Calculated properties

According to rev-vdW-DF2, SiF(CH3)2 on the (111) surface of platinum has a total net Bader charge summed over the adsorbate atoms of 0.59 e, a ΔWF on adsorption, 1.29 nm² per adsorbate of -0.33 eV and a highest harmonic vibrational frequency of the adsorbate of 3007 cm⁻¹.
According to r2SCAN+rVV10, InMe3 adsorbed on hydroxylated rutile SnO2(110), with 4.7 terminal OH and 4.7 bridging OH per nm² (associative (non-dissociative) adsorption at 0.78 nm⁻²) (remark: at best metastable, as a reacted form is lower in r2SCAN+rVV10) has a q_ads (Bader, net) of -0.01 e and a ΔE_vac on adsorption of 0.35 eV.
At the r2SCAN+rVV10 level, the SO2/NiSi(010) adsorption system, bare substrate, Pnma axes with b < a and b < c (associative (non-dissociative) adsorption at 0.89 nm⁻²) (remark: the thin slab distorts; the surface is metastable, as it has a lower form) shows a q_ads (Bader, net) of -1.55 e and a work function shift upon adsorption of 0.09 eV.
According to rev-vdW-DF2, CH2CHCHC adsorbed on Al/Ir-terminated IrAl(110) has a total net Bader charge summed over the adsorbate atoms of -0.93 e, a ΔWF on adsorption, 1.02 nm² per adsorbate of -0.51 eV and a highest harmonic vibrational frequency of the adsorbate of 3105 cm⁻¹.
At the rev-vdW-DF2 level, CH2C(C)C(C)CH2O on the (0001) surface of ruthenium shows a total net Bader charge summed over the adsorbate atoms of -1.57 e, a ΔWF on adsorption, 1.02 nm² per adsorbate of -0.52 eV and a highest harmonic vibrational frequency of the adsorbate of 3116 cm⁻¹.
According to r2SCAN+rVV10, CH4 on the bare Ta-terminated θ-TaN(0001) surface (associative (non-dissociative) adsorption at 1.12 nm⁻²) (remark: the surface is metastable, as it has a lower form) has a q_ads (Bader, net) of -0.03 e and a work function shift upon adsorption of -0.15 eV.
At the rev-vdW-DF2 level, MoCp(CO)2(NO) adsorbed on Mo(110) precovered with 9.1 NH per nm² (surface cell area 1.75 nm²) shows a total net Bader charge summed over the adsorbate atoms of -2.86 e, an adsorbate-induced work function change of 0.08 eV and a highest harmonic vibrational frequency of the adsorbate of 3156 cm⁻¹.
At the r2SCAN+rVV10 level, (di-sec-butylamino)silane adsorbed on bare Cu(111) (associative (non-dissociative) adsorption at 1.14 nm⁻²) shows a q_ads (Bader, net) of -0.10 e and a work function shift upon adsorption of -1.25 eV.
At the rev-vdW-DF2 level, SiCl2SiCl3 adsorbed on Mo/Si-terminated tetragonal MoSi2(110) shows a total net Bader charge summed over the adsorbate atoms of -0.56 e, a ΔWF on adsorption, 1.25 nm² per adsorbate of 0.57 eV and a highest harmonic vibrational frequency of the adsorbate of 546 cm⁻¹.
At the rev-vdW-DF2 level, Ni(tmeda)(CH3)Cl adsorbed on Al/Ni-terminated NiAl(110) (tmeda: tetramethylethylenediamine) (remark: a bond is so stretched that an adsorbate may be little more than its pieces) shows a total net Bader charge summed over the adsorbate atoms of -0.79 e, a ΔWF on adsorption, 1.64 nm² per adsorbate of -1.10 eV and a highest harmonic vibrational frequency of the adsorbate of 3057 cm⁻¹.
At the rev-vdW-DF2 level, CCH2CH2CHCCH2CHC on the (211) surface of iridium shows a total net Bader charge summed over the adsorbate atoms of -0.75 e, a ΔWF on adsorption, 1.09 nm² per adsorbate of -1.02 eV and a highest harmonic vibrational frequency of the adsorbate of 3022 cm⁻¹.
According to rev-vdW-DF2, SiH2Cl adsorbed on Si-terminated ZrSi2(021) (axes c < a < b) has a total net Bader charge summed over the adsorbate atoms of -0.28 e, a ΔWF on adsorption, 0.92 nm² per adsorbate of -0.04 eV and a highest harmonic vibrational frequency of the adsorbate of 2167 cm⁻¹.
According to r2SCAN+rVV10, SiCl4/a-SiO2 (4.1 F nm⁻²) (associative (non-dissociative) adsorption at 0.69 nm⁻²) (remark: one small patch, and a learned potential made the glass; the surface is metastable, as it has a lower form) has a q_ads (Bader, net) of 0.03 e and a ΔE_vac on adsorption of -0.05 eV.
At the rev-vdW-DF2 level, adsorbed SiClI on the Si-terminated (011) facet of IrSi (axes chosen so that b < a < c) shows a total net Bader charge summed over the adsorbate atoms of 0.55 e, a ΔWF on adsorption, 1.57 nm² per adsorbate of -0.08 eV and a highest harmonic vibrational frequency of the adsorbate of 534 cm⁻¹.
At the r2SCAN+rVV10 level, Zr(OtBu)4 adsorbed on hydroxylated α-Al2O3(0001), with 15.3 bridging OH per nm² (associative (non-dissociative) adsorption at 0.73 nm⁻²) shows a q_ads (Bader, net) of 0.01 e and a ΔE_vac on adsorption of -0.10 eV.
According to rev-vdW-DF2, SiHCH3 adsorbed on Sc/Si-terminated ScSi(010) (axes c < a < b) has a total net Bader charge summed over the adsorbate atoms of -0.71 e, a ΔWF on adsorption, 1.16 nm² per adsorbate of 0.23 eV and a highest harmonic vibrational frequency of the adsorbate of 2985 cm⁻¹.
At the r2SCAN+rVV10 level, AlMe2Cl adsorbed on the bare TiC(100) surface (associative (non-dissociative) adsorption at 0.82 nm⁻²) shows a q_ads (Bader, net) of 0.03 e and a work function shift upon adsorption of 0.29 eV.
At the r2SCAN+rVV10 level, HNMe2 adsorbed on fluorinated monoclinic HfO2(-111), with 18.3 F per nm² (coverage 0.76 per nm², intact) (remark: the surface is metastable, as it has a lower form; a bond of the surface opens) shows a q_ads (Bader, net) of 0.16 e and a ΔE_vac on adsorption of -0.64 eV.
At the rev-vdW-DF2 level, surface-bound Ta(CH3)Cl2 on aluminum-terminated Al3Ta(110) shows a total net Bader charge summed over the adsorbate atoms of -1.38 e, a ΔWF on adsorption, 1.4 nm² per adsorbate of 0.09 eV and a highest harmonic vibrational frequency of the adsorbate of 2987 cm⁻¹.
At the r2SCAN+rVV10 level, a chlorotrimethylsilane molecule adsorbed on the clean (10-10) face of GaN (associative (non-dissociative) adsorption at 1.01 nm⁻²) (remark: at best metastable, as a reacted form is lower in r2SCAN+rVV10) shows a q_ads (Bader, net) of 0.05 e and a ΔE_vac on adsorption of -1.11 eV.
According to r2SCAN+rVV10, HfCp(NMe2)3 adsorbed on TiN(111), with a full layer of NH in the places of the next N (associative (non-dissociative) adsorption at 0.68 nm⁻²) (remark: an idealized termination) has a q_ads (Bader, net) of 0.00 e and a work function shift upon adsorption of 0.04 eV.
At the rev-vdW-DF2 level, Al(CH3CH(CH2)CH3)F on the Al/Rh-terminated RhAl(110) surface shows a total net Bader charge summed over the adsorbate atoms of 0.35 e, a ΔWF on adsorption, 1.01 nm² per adsorbate of -0.20 eV and a highest harmonic vibrational frequency of the adsorbate of 2999 cm⁻¹.
At the rev-vdW-DF2 level, CO on C/Rh(111) at an C precoverage of 4.0 atoms/nm² (surface cell area 1.01 nm²) shows a total net Bader charge summed over the adsorbate atoms of -0.08 e, an adsorbate-induced work function change of 0.09 eV and a highest harmonic vibrational frequency of the adsorbate of 2009 cm⁻¹.
At the r2SCAN+rVV10 level, trisilylamine adsorbed on Si(100)-(2×1), with one NH2 and one H on each dimer, and every NH2 on the same side of the row (associative (non-dissociative) adsorption at 0.85 nm⁻²) shows a q_ads (Bader, net) of -0.03 e and a ΔE_vac on adsorption of 0.14 eV.
According to r2SCAN+rVV10, W(CO)6 adsorbed on the chlorine-terminated Si0.5Ge0.5(100) surface with a (2×1) dimer reconstruction and a single Cl on each dimer atom (associative (non-dissociative) adsorption at 0.82 nm⁻²) (remark: one random arrangement of the alloy) has a q_ads (Bader, net) of -0.03 e and a ΔE_vac on adsorption of -0.03 eV.
According to rev-vdW-DF2, the AlH(acetylacetonato) adsorbate on Al/Co-terminated CoAl(110) (acac: acetylacetonate) has a total net Bader charge summed over the adsorbate atoms of 0.72 e, a ΔWF on adsorption, 0.91 nm² per adsorbate of -1.60 eV and a highest harmonic vibrational frequency of the adsorbate of 3118 cm⁻¹.
According to r2SCAN+rVV10, SOCl2 on β-Si3N4(0001) with surface coverages of 6.0 NH2/nm² and 6.0 NH/nm² (associative (non-dissociative) adsorption at 0.67 nm⁻²) has a q_ads (Bader, net) of -0.13 e and a ΔE_vac on adsorption of 0.65 eV.
According to rev-vdW-DF2, surface-bound SiF2I on silicon-terminated TaSi2(10-12) has a total net Bader charge summed over the adsorbate atoms of -0.44 e, a ΔWF on adsorption, 1.53 nm² per adsorbate of 0.22 eV and a highest harmonic vibrational frequency of the adsorbate of 823 cm⁻¹.
At the rev-vdW-DF2 level, H2(ads) on θ-CuAl2(001) (Al-term., 9.6 Cl/nm² preadsorbed) (surface cell area 1.46 nm²) (remark: the surface itself rearranges; the layer has a lower arrangement that the search missed; may include a further rebuilding of the surface) shows a total net Bader charge summed over the adsorbate atoms of 0.00 e, an adsorbate-induced work function change of 0.04 eV and a highest harmonic vibrational frequency of the adsorbate of 4272 cm⁻¹.
At the r2SCAN+rVV10 level, HNEt2 adsorbed on bare C54-TiSi2(001) (associative (non-dissociative) adsorption at 0.64 nm⁻²) (remark: the thin slab distorts; the surface is metastable, as it has a lower form) shows a q_ads (Bader, net) of -0.02 e and a work function shift upon adsorption of -0.61 eV.
According to rev-vdW-DF2, CH2OH on the (0001) surface of cobalt has a total net Bader charge summed over the adsorbate atoms of -0.30 e, a ΔWF on adsorption, 0.85 nm² per adsorbate of -0.62 eV and a highest harmonic vibrational frequency of the adsorbate of 3543 cm⁻¹.
According to rev-vdW-DF2, atomic H on W(110) has a total net Bader charge summed over the adsorbate atoms of -0.46 e, a ΔWF on adsorption, 1.14 nm² per adsorbate of -0.01 eV and a highest harmonic vibrational frequency of the adsorbate of 1215 cm⁻¹.